crystal & symmetry & system & method & remark & result & measured \\
\hline
Mg2ScSbO6 & R3 & - & DFT (r2SCAN) & - & r2SCAN high-frequency relative permittivity 3.68 & - \\
Rh$_2$UO$_6$ (rhodium uranium oxide) & P4$_2$/mnm & - & hybrid DFT (HSE06) & - & formation energy per atom -1.98 eV atom⁻¹ & - \\
orthorhombic barium yttrium oxide (BaY$_2$O$_4$) & #62 & - & r2SCAN, from the elastic constants & - & v$_L$ (polycrystal) 6.02 km s⁻¹; polycrystalline transverse sound velocity 3.32 km s⁻¹; Debye temperature (T$_D$) derived from the elastic tensor 440 K & - \\
tetragonal InZn$_2$AgTe$_4$ & #121 & (102) slab & DFT (r2SCAN) & - & valence band maximum below the vacuum level 5.35 eV & - \\
monoclinic In$_2$HgCu$_2$S$_5$ & #8 & - & DFT (r2SCAN) & without scattering by electrons & κ$_{lat}$ along the a axis at 300 K from the phonon Boltzmann equation in r2SCAN 1.26 W m⁻¹ K⁻¹; BTE-calculated b-direction phonon thermal conductivity κ$_{ph}$ at 300 K in r2SCAN 2.23 W m⁻¹ K⁻¹; lattice thermal conductivity along the c axis at 300 K (BTE, r2SCAN) 1.15 W m⁻¹ K⁻¹; Tr(κ$_L$)/3 of the isotopically pure material at 300 K (BTE, r2SCAN functional) 1.55 W m⁻¹ K⁻¹; max. principal κ$_L$ (300 K, BTE, r2SCAN) 2.23 W m⁻¹ K⁻¹ & - \\
monoclinic Sb$_2$OSe$_2$ & #12 & - & r2SCAN+rVV10 & - & max. principal κ$_L$ (300 K, BTE, r2SCAN) 4.56 W m⁻¹ K⁻¹ & - \\
orthorhombic Zr$_2$HfN$_4$ & #62 & - & a fit to the RPA's screening (on r2SCAN's bands) & - & inverse screening length 1.46 Å⁻¹ & - \\
tetragonal lithium hydroxide (LiOH) & #129 & - & DFT (r2SCAN) & - & formation energy per atom -1.64 eV atom⁻¹ & formation enthalpy -484.93 kJ/mol (298.15 K) \\
monoclinic PdRh$_3$La$_6$ & #11 & - & DFT (r2SCAN) & - & intermediate principal plasma energy normalized to the largest 0.91; solar absorptivity of a planar surface 46 %; visible light transmission (VLT) at 10 nm film thickness 30 %; quasi-static Q$_{LSPR}$ (−ε$_1$/ε$_2$) at 633 nm 0.00; R(633 nm) 48 %; difference in reflectivity between polarization directions at a wavelength of 633 nm 1 points & - \\
hexagonal FeNbB & #189 & - & DFT (r2SCAN) & - & energy gain of noncollinear order over the lowest collinear state 16.3 meV per magnetic atom; noncollinear stabilization energy with the crystal structure held fixed 16.5 meV per magnetic atom; noncoplanar stabilization energy relative to the most stable coplanar or collinear spin configuration 0.0 meV per magnetic atom; energy gain ΔE of the lowest spin order identified, collinear or noncollinear, vs. the candidate's own order 19.5 meV per magnetic atom; angle between moments on the nearest non-collinearly aligned neighbours 120 °; net magnetisation per magnetic atom with non-collinear spins allowed 0.00 μB & - \\
Ti5Sn3 & P63/mcm & - & r2SCAN+rVV10 & - & crystallographic density D$_x$ 6.58 g/cm3; energy relative to the most stable decomposition products 1 meV per atom; E$_{coh}$ per atom 4.80 eV atom⁻¹; density of states at the Fermi energy 0.67 per eV per atom & - \\
Ir4Si5 & P21/m & wavelength: 633, thickness: 10 & r2SCAN, for the best-conducting or the mean polarisation & above a zero of ε1 at 1.30 eV that is too damped to count & lowest plasmon energy ħω_p (highest-conductivity or averaged polarization) 22.34 eV & - \\
monoclinic VPrO$_3$ & #14 & double counting: following, bands: r2scan, kelvin: 600, wavelength: 633 & r2SCAN+DMFT at 600 K with a U on the anions & - & DMFT-calculated reflectivity R at λ = 633 nm 11 %; absorption coefficient at a wavelength of 633 nm from dynamical mean-field theory 2.3 per μm; DMFT absorption onset (α = 5 μm⁻¹) in the insulating state 4.2 eV; DMFT solar absorptance of an insulating film 200 nm thick 34 % & - \\
alpha-Cr$_2$Ti & - & (211) slab, spin-unpolarized & DFT (r2SCAN) & - & WF 3.94 eV & - \\
cubic TlRhSm$_4$ & #216 & - & DFT (r2SCAN) & - & mean atomic volume 28.0 Å^3/atom & - \\
tetragonal NbZr$_4$C$_5$ & #139 & - & DFT (r2SCAN) & - & crystallographic density D$_x$ 6.78 g/cm3; energy relative to the most stable decomposition products 17 meV per atom; E$_{coh}$ per atom 7.66 eV atom⁻¹; density of states at the Fermi energy 0.21 per eV per atom & - \\